DFT results

Ba2NiF6 (P-3m1) by HSE12s -> highest spin moment of any atom 1.819 Bohr magnetons; vs measured: Ba2NiF6 (tetragonal, I4/mmm): ordered moment = 1.9 μB (for Ni, 4.2 K)
TiMoSTe3 (P3m1), neutral S-on-Mo antisite, 54-atom cell by DFT-HSE06 -> highest spin moment of any atom 0.459 Bohr magnetons